We ran DFT (LDA) on a neutral Ni vacancy (V_{Ni}) (site 2 of 2) in SnInNi₆ (P6̄m2) (24-atom cell) and found that its electronic density of states near the Fermi level (within about 0.4 eV) is 1.117 states/eV per atom.